First-principles data

Q: What does r²SCAN give for Al2Pd5ScY2 in No. 127?
A: The n(Y 4d) per atom summed over filled states is 2.0, the barycentre of the filled part of the Y 4d band referenced to the Fermi energy is -2.59 eV, the n(Sc 3d) per atom summed over filled states is 1.6, the barycentre of the filled part of the Sc 3d band referenced to the Fermi energy is -2.03 eV, the n(Pd 4d) per atom summed over filled states is 9.3 and the barycentre of the filled part of the Pd 4d band referenced to the Fermi energy is -3.57 eV.

Q: What does r2SCAN+U give for AgCuS2O8 in No. 148?
A: The n(O 2p) per atom summed over filled states is 4.9 and the normalized first moment of the occupied O 2p projected density of states about the VBM is -3.44 eV.

Q: What does r²SCAN give for BaPtO3 (barium platinate) in No. 185?
A: The n(Ba 5p) per atom summed over filled states is 5.9, the normalized first moment of the occupied Ba 5p projected density of states about the VBM is -11.68 eV, the n(Pt 5d) per atom summed over filled states is 7.7, the normalized first moment of the occupied Pt 5d projected density of states about the VBM is -3.93 eV, the n(O 2p) per atom summed over filled states is 5.0 and the normalized first moment of the occupied O 2p projected density of states about the VBM is -3.37 eV.

Task: estimate the r2SCAN+U+rVV10 result for VTl2Cl5 in No. 123.
Answer: n(Tl 6s) per atom summed over filled states 2.0, normalized first moment of the occupied Tl 6s projected density of states about the VBM -3.34 eV, n(Tl 6p) per atom summed over filled states 0.7, n(V 3d) per atom summed over filled states 3.4, normalized first moment of the occupied V 3d projected density of states about the VBM -1.86 eV and n(Cl 3p) per atom summed over filled states 5.4

Q: What does r²SCAN give for InRu2La2 in No. 15?
A: The n(La 5d) per atom summed over filled states is 2.1, the barycentre of the filled part of the La 5d band referenced to the Fermi energy is -2.05 eV, the n(La 4f) per atom summed over filled states is 0.3, the barycentre of the filled part of the La 4f band referenced to the Fermi energy is -1.47 eV, the n(Ru 4d) per atom summed over filled states is 7.4 and the barycentre of the filled part of the Ru 4d band referenced to the Fermi energy is -1.85 eV.

Task: estimate the r²SCAN result for CuLa4O7 in No. 12.
Answer: n(La 5d) per atom summed over filled states 1.2, normalized first moment of the occupied La 5d projected density of states about the VBM -2.93 eV, n(La 4f) per atom summed over filled states 0.2, normalized first moment of the occupied La 4f projected density of states about the VBM -2.02 eV, n(Cu 3d) per atom summed over filled states 9.3 and normalized first moment of the occupied Cu 3d projected density of states about the VBM -2.81 eV

Q: What does r²SCAN give for Mg23La6Te in No. 225?
A: The n(Te 5p) per atom summed over filled states is 4.3 and the barycentre of the filled part of the Te 5p band referenced to the Fermi energy is -3.64 eV.

Q: What does r²SCAN give for Mo13Ta3 in No. 38?
A: The n(Ta 5d) per atom summed over filled states is 3.9, the barycentre of the filled part of the Ta 5d band referenced to the Fermi energy is -2.50 eV, the n(Mo 4d) per atom summed over filled states is 5.2 and the barycentre of the filled part of the Mo 4d band referenced to the Fermi energy is -2.71 eV.

Q: What does r²SCAN give for CoFe6 in No. 12?
A: The n(Fe 3d) per atom summed over filled states is 6.8, the barycentre of the filled part of the Fe 3d band referenced to the Fermi energy is -2.42 eV, the n(Co 3d) per atom summed over filled states is 7.8 and the barycentre of the filled part of the Co 3d band referenced to the Fermi energy is -2.52 eV.

Q: What does r²SCAN give for MgZnGa6 in P4/mmm?
A: The n(Zn 3d) per atom summed over filled states is 10, the barycentre of the filled part of the Zn 3d band referenced to the Fermi energy is -7.76 eV, the n(Ga 4s) per atom summed over filled states is 1.3, the barycentre of the filled part of the Ga 4s band referenced to the Fermi energy is -5.62 eV, the n(Ga 4p) per atom summed over filled states is 2.1 and the barycentre of the filled part of the Ga 4p band referenced to the Fermi energy is -4.22 eV.

Task: estimate the r²SCAN result for Rb4SiO4 (rubidium orthosilicate) in No. 15.
Answer: n(Rb 4p) per atom summed over filled states 5.9, normalized first moment of the occupied Rb 4p projected density of states about the VBM -10.29 eV, n(Si 3p) per atom summed over filled states 0.9, normalized first moment of the occupied Si 3p projected density of states about the VBM -2.97 eV, n(O 2p) per atom summed over filled states 5.3 and normalized first moment of the occupied O 2p projected density of states about the VBM -1.48 eV

Task: estimate the r²SCAN result for ZnCo2Nb in No. 225.
Answer: n(Nb 4d) per atom summed over filled states 4.6, barycentre of the filled part of the Nb 4d band referenced to the Fermi energy -3.01 eV, n(Co 3d) per atom summed over filled states 7.8, barycentre of the filled part of the Co 3d band referenced to the Fermi energy -2.52 eV, n(Zn 3d) per atom summed over filled states 9.9 and barycentre of the filled part of the Zn 3d band referenced to the Fermi energy -7.38 eV